Computed values

## amorphous InGaZnO4, O atom (of a hydroxyl; neighbours In at 2.18 Å (which has 5 O), In at 2.23 Å (6 O), In at 2.52 Å (6 O); H at 0.970 Å; 0.97 Å from the defect) at interstitial H (charge +1; as a hydroxyl; nearest metals In at 2.6 Å, In at 2.6 Å, In at 2.8 Å, Ga at 3.3 Å and In at 3.3 Å)
r2SCAN with a full core hole results
remark: such values missed their lab check; a learned potential made the glass
O K-edge onset energy relative to that of the same atom in the defect-free cell: 2.26 eV
defect-induced shift of the same atom's O K-edge absorption centroid: 0.85 eV